First-principles data

Compound, Space group, Functional, Interband part of Im ε(ω) at a photon energy of 3 eV, Interband part of Im ε(ω) at a photon energy of 5 eV
MoMn4Ru, #216, DFT (r2SCAN), 27, 11